T′-phase CuLa$_{2}$O$_{4}$, point defect Mo$_{\mathrm{La}}$, 1 out of 10
functional: DFT-PBEsol
unit cell dimension a: 3.969 angstrom
length of lattice vector c: 12.26 angstrom
mean distance between the dopant and its 4 nearest neighbours: 1.874 angstrom
relative change in mean atomic volume: -1.527 %

tetragonal Cu$_{2}$Ag$_{5}$ (space group I4/mmm), neutral point defect Ag$_{\mathrm{i}}$, 35-atom supercell, Ag-rich conditions
functional: DFT-r2SCAN
ΔE$_{f}$: 2.27 eV

hexagonal PbZnYb (space group P6$_{3}$mc), (10$\bar{1}$0) slab, 16.3 Å thick
functional: DFT (LDA)
average DOS within approximately ±0.2 eV of the Fermi level: 0.423 states/eV per atom

In4GaP4As (space group I-4m2), S substituting for P (next to 4 In), 1 in 12
functional: DFT-HSE06
calculated widest DOS gap near the Fermi level E$_{F}$: 1.031 eV
calculated HOMO-LUMO gap: 0.000 eV